{"compound": "CCHC(O)CCHC adsorbed on Mo(110)", "method": "rev-vdW-DF2", "shortest bond from adsorbate C to surface Mo [Å]": 2.03, "shortest bond from adsorbate O to surface Mo [Å]": 2.07, "longest C-C bond length within the adsorbate [Å]": 1.48, "longest C-H bond length within the adsorbate [Å]": 1.10, "C-O bond length within the adsorbate [Å]": 1.34}